DFT results

α-cristobalite SiO2(101) with 4.9 single silanols per nm², band of the Si-O stretch of O bonded to Mg and Si (one mode per cell) at the reacting site after the step Mg-O-H* + Hf(NMe2)4 → Mg-O-Hf(NMe2)3* + HNMe2 (earlier: MgCp2 binds at O-H and loses Cp as CpH, then H2O replaces the grafted group's Cp with OH, releasing CpH), 1.6 nm² cell
functional: rev-vdW-DF2
remark: not checked against measurements; the product may have lower forms
IR band intensity per simulation cell (electric field along the surface normal): 210 km/mol